## AuTi4AsN2 (P-6m2, hexagonal), (11-20) surface, 7.7 Å thick film
HSE06 hybrid DFT results
remark: doubtful: it includes the strain energy of another functional's geometry
surface energy: 1.81 J/m2

## Ce2Pd2Pb (P4/mbm), (100) surface, 3.9 Å film
r2SCAN+SOC results
remark: doubtful: it includes the strain energy of another functional's geometry
surface energy: 1.30 J/m2

## Mo2W3V3 (Immm, orthorhombic), (100) surface, 6.1 Å thick film
r2SCAN meta-GGA results
remark: doubtful: the cells may differ in a second way, such as a distortion that only some of them made, so their differences needn't come from the stated change
surface energy: 3.56 J/m2

## Cs2AuH5 (I4mm), (100) surface, 9.3 Å film
r2SCAN meta-GGA results
surface energy: 0.16 J/m2

## AgSn5Sb4 (I4/mmm), (100) surface, 12.0 Å film
BEEF-vdW results
remark: doubtful: it includes the strain energy of another functional's geometry
surface energy: 0.18 J/m2

## ordered Cs0.5K0.5C (Pnma, orthorhombic), (010) surface, 5.9 Å thick film
DFT (PBEsol) results
surface energy: 0.23 J/m2

## RhPt2 (I41/amd), (001) surface, 11.6 Å film
PET-MAD-S 1.6 (machine-learned potential) results
surface energy: 2.38 J/m2

## CuPdV3 (I4mm, tetragonal), (110) surface, 4.2 Å thick film
HSE06 hybrid DFT results
remark: doubtful: it includes the strain energy of another functional's geometry
surface energy: 2.09 J/m2

## SnAuPd4 (C2/m, monoclinic), (100) surface, 12.5 Å thick film
rev-vdW-DF2 results
remark: doubtful: it includes the strain energy of another functional's geometry
surface energy: 1.65 J/m2

## In2AgSbTe2 (Cmc2_1, orthorhombic), (010) surface, 11.8 Å thick film
PET-OMat-S (machine-learned potential) results
surface energy: 0.18 J/m2

## Ta5W6Mo (Immm), (001) surface, 6.8 Å film
HSEsol results
remark: doubtful: it includes the strain energy of another functional's geometry
surface energy: 3.62 J/m2

## Pt8Ga (I4/mmm), (110) surface, 11.7 Å film
HSE06 hybrid DFT results
remark: doubtful: it includes the strain energy of another functional's geometry
surface energy: 1.95 J/m2

## Mn3Co5Ni2 (P4/mmm), (110) surface, 3.4 Å film
r2SCAN meta-GGA results
remark: not the ground state; doubtful: it includes the strain energy of another functional's geometry
surface energy: 1.72 J/m2

## Zn2Ag2Ca (I4/mmm, tetragonal), (100) surface, 4.1 Å thick film
PET-MAD-S 1.6 (machine-learned potential) results
surface energy: 0.81 J/m2

## MoTaZr2C4 (R3m, rhombohedral), (11-20) surface, 8.0 Å thick film
HSE06 hybrid DFT results
remark: doubtful: it includes the strain energy of another functional's geometry
surface energy: 3.05 J/m2

## CsHS (I4/m, tetragonal), (101) surface, 18.0 Å thick film
PET-OMAD-S (machine-learned potential) results
surface energy: 0.13 J/m2